Simulation summary

Ni<sub>2</sub>BaAs<sub>2</sub> in C2/m by PBEsol -> d<sub>min</sub>(Ni–first shell) 2.319 Å, largest Ni–ligand distance in the first coordination shell 2.373 Å
PdNi3Si4 in Pm by PBE -> d<sub>min</sub>(Ni–first shell) 2.259 Å, largest Ni–ligand distance in the first coordination shell 2.786 Å
Ni<sub>2</sub>Pt<sub>2</sub>GeSi<sub>3</sub> in Pm by PBEsol -> d<sub>min</sub>(Ni–first shell) 2.351 Å, largest Ni–ligand distance in the first coordination shell 2.909 Å
Ni2Cu3 in C2/m by PBEsol -> d<sub>min</sub>(Ni–first shell) 2.439 Å, largest Ni–ligand distance in the first coordination shell 2.516 Å
Ni<sub>3</sub>Pt<sub>4</sub>CoSi<sub>8</sub> in Pm by PBE -> d<sub>min</sub>(Ni–first shell) 2.251 Å
HfNiSi4 in P2/c by PBEsol -> d<sub>min</sub>(Ni–first shell) 2.278 Å, largest Ni–ligand distance in the first coordination shell 2.431 Å
WNiO<sub>4</sub> in P2/c by r²SCAN -> d<sub>min</sub>(Ni–first shell) 2.033 Å, largest Ni–ligand distance in the first coordination shell 2.064 Å
NiCoGeSi in P2<sub>1</sub>/m by PBEsol -> d<sub>min</sub>(Ni–first shell) 2.285 Å, largest Ni–ligand distance in the first coordination shell 2.752 Å